Crystal	Symmetry	Case	Method	Remark	Result
SrPd2Al	#166	(10-10) slab, t_film = 10.0 Å	r2SCAN	doubtful	D(E) averaged from about 0.2 eV below to about 0.2 eV above EF 0.466 states/eV per atom
BaYZn2Ge2	#164	(11-20) slab, t_film = 4.2 Å	rev-vdW-DF2	-	D(E) averaged from about 0.2 eV below to about 0.2 eV above EF 0.970 states/eV per atom
NiAgCu2Al6	#156	(11-20) slab, t_film = 6.2 Å	HSE06	doubtful	D(E) averaged from about 0.2 eV below to about 0.2 eV above EF 0.302 states/eV per atom
ZrPd2Si2	Cmc21	(010) surface, 22.4 Å film	HSE12s	-	D(E) averaged from about 0.2 eV below to about 0.2 eV above EF 0.350 states/eV per atom
Mg2YAs2	-	film, in (11-20) orientation,, thickness ≈ 11 Å, indices referred to the ordered cell, In substituted for the outermost Mg	r2SCAN	-	D(E) averaged from about 0.2 eV below to about 0.2 eV above EF 0.313 states/eV per atom
PtNiAl3	P3m1	-	WC	-	D(E) averaged from about 0.2 eV below to about 0.2 eV above EF 0.210 states/eV per atom
Y2PtAg	#123	(110) slab, t_film = 7.4 Å	r2SCAN	doubtful	D(E) averaged from about 0.2 eV below to about 0.2 eV above EF 0.686 states/eV per atom
BaCa2Au2	#36	(110) slab, t_film = 8.3 Å	HSE06	doubtful	D(E) averaged from about 0.2 eV below to about 0.2 eV above EF 0.639 states/eV per atom
ZrTi3Te8	R-3m	sheet, 3 layers	rVV10	doubtful	D(E) averaged from about 0.2 eV below to about 0.2 eV above EF 0.388 states/eV per atom
BaLaPd2P2	#164	(11-20) slab, t_film = 8.4 Å	r2SCAN	doubtful	D(E) averaged from about 0.2 eV below to about 0.2 eV above EF 0.604 states/eV per atom
Hf3TaMn4	#123	-	LDA	-	D(E) averaged from about 0.2 eV below to about 0.2 eV above EF 1.006 states/eV per atom; largest on-site spin moment 0.002 Bohr magnetons
BaRhCu2	#160	(11-20) slab, t_film = 4.3 Å	HSE06	-	D(E) averaged from about 0.2 eV below to about 0.2 eV above EF 0.504 states/eV per atom
RuCo2CuAl4	#139	(100) slab, t_film = 3.9 Å	HSE06	doubtful	D(E) averaged from about 0.2 eV below to about 0.2 eV above EF 0.197 states/eV per atom
Ti2MoAu	#123	(110) slab, t_film = 9.1 Å	HSE06	-	D(E) averaged from about 0.2 eV below to about 0.2 eV above EF 0.506 states/eV per atom
CaLa	#129	(110) slab, t_film = 10.5 Å	WC	doubtful	D(E) averaged from about 0.2 eV below to about 0.2 eV above EF 1.458 states/eV per atom
Mn2Rh3Ge	#164	(11-20) slab, t_film = 6.4 Å	HSE06	-	D(E) averaged from about 0.2 eV below to about 0.2 eV above EF 0.233 states/eV per atom; degree of spin polarisation around EF 11.86 %; largest on-site spin moment 4.400 Bohr magnetons
Ir3Rh5	P4/mmm	(110) surface, 9.5 Å film	PBEsol	doubtful	D(E) averaged from about 0.2 eV below to about 0.2 eV above EF 1.356 states/eV per atom
MgLa2Y	P4mm	-	BLYP	-	D(E) averaged from about 0.2 eV below to about 0.2 eV above EF 1.308 states/eV per atom; average band velocity magnitude at EF 2.856 10⁵ m/s
MgYPd4Sn2	#166	(10-10) slab, t_film = 4.0 Å	r2SCAN	-	D(E) averaged from about 0.2 eV below to about 0.2 eV above EF 0.554 states/eV per atom
La3Ru2Cu4	C2/m	(110) surface, 7.8 Å film	PBEsol	-	D(E) averaged from about 0.2 eV below to about 0.2 eV above EF 0.453 states/eV per atom
PdAu4Al	#38	(010) slab, t_film = 4.0 Å	N12	doubtful	D(E) averaged from about 0.2 eV below to about 0.2 eV above EF 0.460 states/eV per atom
Zr4NbN4	I4/m	-	vdW-DF3-opt1	-	D(E) averaged from about 0.2 eV below to about 0.2 eV above EF 0.357 states/eV per atom
Mg2La8In	#12	(001) slab, t_film = 22.8 Å	r²SCAN+SOC	-	D(E) averaged from about 0.2 eV below to about 0.2 eV above EF 1.102 states/eV per atom
Mg2Y6C	#12	-	PBEsol	-	D(E) averaged from about 0.2 eV below to about 0.2 eV above EF 1.041 states/eV per atom
Sr3Mg2Au3Sn	Amm2	(010) surface, 13.5 Å film	PBEsol	-	D(E) averaged from about 0.2 eV below to about 0.2 eV above EF 0.651 states/eV per atom
Ta4Cr	#87	(100) slab, t_film = 10.8 Å	r2SCAN	-	D(E) averaged from about 0.2 eV below to about 0.2 eV above EF 1.050 states/eV per atom
Y5NiAu4	#123	(101) slab, t_film = 6.9 Å	r²SCAN+rVV10	-	D(E) averaged from about 0.2 eV below to about 0.2 eV above EF 0.711 states/eV per atom
CaAg2Ga	#166	(11-20) slab, t_film = 11.3 Å	LDA	-	D(E) averaged from about 0.2 eV below to about 0.2 eV above EF 0.572 states/eV per atom
Co2Pd2Ni	#107	(110) slab, t_film = 5.5 Å	PBEsol	-	D(E) averaged from about 0.2 eV below to about 0.2 eV above EF 1.270 states/eV per atom; degree of spin polarisation around EF -67.32 %; largest on-site spin moment 2.008 Bohr magnetons
ordered NiGe0.25Si0.75	#31	(010) slab, t_film = 10.4 Å	HSE06	doubtful	D(E) averaged from about 0.2 eV below to about 0.2 eV above EF 0.243 states/eV per atom
Ni5Ge	#12	(100) slab, t_film = 14.7 Å	HISS	doubtful: the run may have ended in a false, metastable or unconverged electronic or spin state	D(E) averaged from about 0.2 eV below to about 0.2 eV above EF 0.218 states/eV per atom; degree of spin polarisation around EF -5.10 %; largest on-site spin moment 0.864 Bohr magnetons
Zr4AuAs	P4/mcc	(101) surface, 8.4 Å film	HSE06	-	D(E) averaged from about 0.2 eV below to about 0.2 eV above EF 0.645 states/eV per atom